Simulation summary

When CaV4O8 (space group C2/m) is calculated with r2SCAN+U, the bulk modulus is 88 GPa.
We ran r2SCAN on triclinic AgNbS₄ (space group P1) and found that its electron density of states mass is 6.1 m_e, its effective density of conduction states at 300 K is 3.8e+20 per cm³, its distance to the next conduction band is 0.07 eV, its hole mass is 1.5 m_e, its hole density of states mass is 2.8 m_e and its effective density of valence states at 300 K is 1.2e+20 per cm³.
When monoclinic LaAc₃Cr₄O₁₂ (space group Pm) is calculated with r2SCAN+U, the mean Bader basin volume (La) is 17.6 Å³, the mean Bader basin volume (Cr) is 7.3 Å³, the mean Bader basin volume (Ac) is 19.4 Å³ and the mean Bader basin volume (O) is 11.5 Å³.
When monoclinic Cs₃YAc₂S₆ (space group C2/m) is calculated with r2SCAN+rVV10, the electrons per atom (filled shells, Cs 5p) is 5.9, the band centre from the valence band top (filled shells, Cs 5p) is -7.58 eV, the electrons per atom (filled shells, Y 4d) is 1.7, the electrons per atom (filled shells, Ac 6d) is 1.7, the electrons per atom (filled shells, Ac 5f) is 0.5 and the band centre from the valence band top (filled shells, Ac 5f) is -2.01 eV.
When Sc3HfN4 (space group Cmmm) is calculated with r2SCAN, the volume is 11.4 Å³/atom.
When rhombohedral ZnAl₁₀O₁₆ (space group R3m) is calculated with r2SCAN, the bulk modulus is 212 GPa.
We ran r2SCAN on MgRh2Ge (space group Fm-3m) and found that its absorption of a small sphere in water (400 to 700 nm) is 15 μm²/μm³ and its absorption of a small sphere in water (700 to 1350 nm) is 6.6 μm²/μm³.
We ran r2SCAN+rVV10 shifted to the HSE06 gap on triclinic LuSe₂Br₂ (space group P1̄) and found that its refractive index at long wavelengths is 2.27, its electronic permittivity is 5.14, its refractive index at 589 nm is 2.78, its birefringence at long wavelengths is 0.340, its birefringence at 589 nm is 0.882 and its onset of direct absorption at 1 per μm is 2.11 eV.
When tetragonal La₂Rh₄AuAs₃ (space group P4̄m2) is calculated with r2SCAN, the mean interband ε2 from 800 to 2500 nm is 33.
When tetragonal Np₂Se₅ (space group P4₂/nmc) is calculated with r2SCAN, the permittivity at 633 nm (ε1) is 0.79 and the permittivity at 633 nm (ε2) is 4.0.
When orthorhombic Mg₂CuAu₅ (space group Pbam) is calculated with r2SCAN, the interband ε2 (3 eV) is 8.0 and the interband ε2 (5 eV) is 4.1.
We ran r2SCAN on hexagonal LaNb₆Sn₆ (space group P6/mmm) and found that its unscreened plasma energy of free electrons is 2.29 eV, its least unscreened plasma energy over polarisations is 1.46 eV, its lowest plasmon is 16.51 eV, its sunlight absorbed by an opaque piece is 45 %, its daylight through a 10 nm film is 26 % and its width of hyperbolic range is 0.00 eV.